First-principles data

gaseous InEt(hmds), name: (bis(trimethylsilyl)amido)(ethyl)indium by PBE0-D3(BJ)//ωB97X-D3(BJ) (remark: not checked against measurements) => vertical ionization energy 6.64 eV, ionization energy (adiabatic) 5.56 eV, vertical electron affinity (VEA) 1.13 eV, AEA 1.78 eV, vertical electron detachment energy of the anion 2.13 eV
α-cristobalite SiO2(101) with 4.9 single silanols per nm², Cl atom (bonded to Al; accepting 2 H bonds from O) of intact adsorbed AlMe2Cl, coverage 0.61 per nm² by r2SCAN ΔSCF on r2SCAN+rVV10 geometries (remark: not checked against measurements) => core-level Cl 2p3/2 binding-energy shift (relative to Cl bonded to Al in gaseous AlMe2Cl) -0.72 eV, initial-state part of the Cl 2p3/2 shift (relative to Cl bonded to Al in gaseous AlMe2Cl) 0.09 eV, final-state (screening) part of the Cl 2p3/2 shift (relative to Cl bonded to Al in gaseous AlMe2Cl) -0.81 eV
CH3CH adsorbed on the Ir(211) surface by r2SCAN+rVV10//rev-vdW-DF2 (remark: the same calculation in rev-vdW-DF2 missed its lab check) => formation energy w.r.t. CH4(g) + H2(g) 0.56 eV
CO adsorbed on the Rh(111) surface by rev-vdW-DF2 => shortest C–Rh bond length between adsorbate and surface 2.07 Å, d(C–O) in the adsorbate 1.19 Å
HfSiO4 (I41/amd), Ge on Hf's site, charge -2, atom: O with 1 Si at 1.60 Å and 1 Hf at 2.12 Å, 2.2 Å from the defect by r2SCAN meta-GGA => ground-state q_Bader(O) -1.49 e, shift in the QTAIM atomic charge of O from its value in the defect-free crystal 0.00 e
clean (110) facet of Mo, reaction [C2H5O]* + Mo(PhEt)2 → [C2H5O]Mo(PhEt)* + PhEt (Mo(PhEt)2 = bis(ethylbenzene)molybdenum) at a full inhibitor layer of ethanol (bound by EtOH → C2H5O* + ½ H2; 5.9 per nm²), less one molecule per cell,, at a gas pressure of 10 Pa, in a 1.54 nm² simulation cell by transition-state theory on r2SCAN+rVV10 (remark: not checked against measurements; a structure isn't fully relaxed; from a constrained structure, not a true saddle; the reference layer relaxed to a lower form; the separated products may be too high; with estimated vibrations) => log10 of net reaction events per site per second at 150 °C, disregarding competing reactions -24.4, log10 of net reaction events per site per second at 250 °C, disregarding competing reactions -20.1, log10 of net reaction events per site per second at 350 °C, disregarding competing reactions -17.2
Mg in place of one W atom in the top plane of the W(110) surface by rev-vdW-DF2 (remark: this method missed its lab check on pure metals) => Mg_W defect formation energy with chemical potentials from solid Mg and solid W -0.26 eV, energy of the impurity at this site relative to the same kind of site 4.4 Å deep (negative means more stable here) -1.45 eV
short-circuited metal-insulator-metal stack (metal: Al(111), insulator: wurtzite Al0.67Sc0.33N(0001)), 8 cation planes thick, ordered alloy with zigzag chains of the rarer cation, fcc Al strained to fit the film, abrupt single-domain model, with 1/3 N removed and 1/3 O added for each outermost cation at its top interface, polarized toward the top interface by LDA on r2SCAN+rVV10 geometries (remark: the same calculation in HSE06 missed its lab check; an electrode reconstructed; a band edge may be pinned at the Fermi level) => Φ_n (P pointing away from the interface) 0.64 eV, E_C − E_F at the interface that the polarisation points towards 0.19 eV, hole SBH at the interface on the tail side of the polarization vector 2.05 eV, hole barrier height for polarization directed toward the interface 2.50 eV
hydroxylated α-Al2O3(0001) slab carrying 15.3 bridging OH groups per square nanometer of surface, C atom (in C9H24HfN3; bonded to 3 H and N; one of 3 alike) of the adsorbed product of the step O-H* + Hf(NEtMe)4 → O-Hf(NEtMe)3* + HNEtMe, adsorbed at an areal density of 0.73/nm² by HSE06 ΔSCF on r2SCAN+rVV10 geometries (remark: its lab check passed, but had no case like this; the product may have lower forms) => carbon 1s ionisation energy referred to the adsorbate-free surface's vacuum level after calibration against a single measured line 289.28 eV
platinum dialuminide (Fm-3m), fluorine trapped by the aluminum vacancy, F adjacent to 2 Al, after one lattice Pt hops into the Al vacancy, counting the cost of creating the vacancy, F2 gas as F source, pure Al as sink for the removed atom by r2SCAN+rVV10 on rescaled r2SCAN geometries (remark: not checked against measurements) => heat of solution without zero-point correction -0.40 eV, ZPE-corrected solution energy (ZPE from r2SCAN) -0.39 eV
loss of one H atom from adsorbed CH3CHCHC to the Ru(10-11) surface, leaving CH2CHCHC* and H* by r2SCAN+rVV10//rev-vdW-DF2 (remark: not checked against measurements) => reaction energy relative to isolated adsorbed species, without coadsorbate interactions -0.73 eV
bond scission in CHNH2* yielding CHNH* + H* on hexagonal MoSi2(10-11) terminated by Si atoms by r2SCAN+rVV10//rev-vdW-DF2 (remark: not checked against measurements) => reaction energy relative to isolated adsorbed species, without coadsorbate interactions -0.66 eV
SiON wet-etch step in which HF cleaves the Si-O bond of the model cluster Si(NH2)3-OSiH3 in water, with 3 extra explicit water molecules and 1 M etchant, via an associative route by PBE0-D3(BJ)/SMD//B3LYP-D4 (remark: this method missed its lab check; the change with temperature is unreliable; probably overstates the barrier, as another protonated group would leave first) => log10 of the pseudo-first-order Eyring rate constant per bond in s⁻¹ at 80 °C and 1 mol/L etchant 1.7
SiGe (F-43m), recoiling Ge atom, bonded to 4 Si, 144-atom cell at 0 K, kicked along [-0.2 -1 -0.57], 29° from pointing at a bonded neighbour, on a line that passes 1.2 Å from the Si atom 2.1 Å ahead, one trajectory after a recoil of 22.6 eV by r2SCAN molecular dynamics => excess potential energy over the defect-free crystal at t = 5.69 fs 1.40 eV, excess potential energy over the defect-free crystal at t = 8.73 fs 3.28 eV, excess potential energy over the defect-free crystal at t = 11.95 fs 5.30 eV, excess potential energy over the defect-free crystal at t = 17.38 fs 5.93 eV, excess potential energy over the defect-free crystal at t = 26.29 fs 6.16 eV, excess potential energy over the defect-free crystal at t = 40.17 fs 9.13 eV
In-Ga-Zn oxide (amorphous, 1:3:2 metal atomic ratio), O atom (bonded to 2 Ga and 1 Zn; 3.16 Å from the defect) at an O vacancy holding one H (charge -1; as H on metal; the missing O was bonded to 1 In, 1 Ga and 2 Zn; nearest metals Zn at 1.4 Å, Ga at 1.6 Å, Zn at 2.3 Å, In at 2.4 Å and Ga at 3.4 Å) by HSE06 on r2SCAN geometries (remark: such values missed their lab check; a learned potential made the glass; it may ionize in a larger cell; metals trap two of the electrons, and in HSE06 such forms are almost never as stable as charge +1) => oxygen-17 quadrupolar coupling C_Q 4.63 MHz
loss of one O atom from adsorbed CF3C(O)CC(O)O to the Cu(111) surface, leaving CF3C(O)CCO* and O* by r2SCAN+rVV10//rev-vdW-DF2 (remark: not checked against measurements) => reaction energy relative to isolated adsorbed species, without coadsorbate interactions 0.28 eV